Q: What does MS2 give for MgHgSe2 (P4/mmm)?
A: The density of states within about 0.4 eV of the Fermi level is 0.226 states/eV per atom.

Q: What does r2SCAN+SOC give for LaCoP (I41md)?
A: The density of states within about 0.2 eV of the Fermi level is 0.989 states/eV per atom.

Task: estimate the MACE-MPA-0 (machine-learned potential) result for NiAg5 (Cmmm).
Answer: lowest optical phonon at the zone centre (negative if imaginary) 86.49 cm⁻¹

Q: What does DFT (PBEsol) give for Al2SnSe (I-42d) (remark: without LO-TO splitting)?
A: The highest zone-center phonon frequency is 336 cm⁻¹.

Q: What does DFT (PBEsol) give for Cs2Na2Mg4AsP3 (I4mm)?
A: The hole mass (harmonic mean over directions) is 0.640 m_e, the shear modulus (Hill average) is 12.66 GPa, the Young's modulus (Hill average) is 32.02 GPa, the highest zone-centre vibration of the computed cell is 366.4 cm⁻¹, the energy of mixing from CsNaMg2P2 and CsNaMg2As2 in the P4mm structure is -3.471 meV/atom and the Poisson's ratio (Hill average) is 0.265.

Q: What does HSE06 hybrid DFT give for AgCuBr6 (P312)?
A: The computed band gap is 0.00 eV.

Q: What does MS1 give for HfNb2 (Cmmm)?
A: The volume is 19.0 Å³ per atom.

Q: What does PET-OMat-S+D3(BJ) (machine-learned potential) give for Zn5S2Se2Te (R3m)?
A: The lowest optical phonon at the zone centre (negative if imaginary) is 31.78 cm⁻¹, the mean lattice thermal conductivity at 300 K is 7.043 W/(m K), the lattice thermal conductivity across the c axis at 300 K is 8.338 W/(m K), the lattice thermal conductivity along the c axis at 300 K is 4.455 W/(m K) and the mean lattice thermal conductivity at 300 K with a single isotope of each element is 7.287 W/(m K).

Task: estimate the DFT-LDA result for CdLaAg2 (R-3m).
Answer: computed band gap 0.00 eV

Q: What does r2SCAN meta-GGA give for SbSO3F (P21/m)?
A: The computed band gap is 4.14 eV.

Q: What does DFT (PBEsol) give for CoIr3Sb4Se4 (R3)?
A: The volume is 19.2 Å³ per atom.

Measurements on GaP (sphalerite, F-43m) find a formation enthalpy of -24.4 kcal/mol (298 K, dissociation pressure).
Q: What does HSE06 hybrid DFT give for GaP (P42/mnm) (remark: doubtful: it includes the strain energy of another functional's geometry)?
A: The formation energy is -0.42 eV per atom.

Q: What does r2SCAN meta-GGA give for CaCuP (P63/mmc)?
A: The density of states within about 0.2 eV of the Fermi level is 0.087 states/eV per atom, the shear modulus (Hill average) is 57.03 GPa, the Young's modulus (Hill average) is 138.4 GPa, the elastic constant C11 is 198.5 GPa, the elastic constant C12 is 47.18 GPa and the elastic constant C13 is 38.25 GPa.

Task: estimate the r2SCAN meta-GGA result for Fr2Li3Cl5 (C2/m).
Answer: computed band gap 5.49 eV

Q: What does WC give for ZrTiGe2O8 (Immm)?
A: The computed band gap is 1.36 eV.

Q: What does N12 give for Zn4SSeTe2 (Cm) (uniaxial strain ε = +1.5% along [010])?
A: The energy relative to the unstrained cell is 1.052 meV/atom and the uniaxial stress, positive in tension is 1.051 GPa.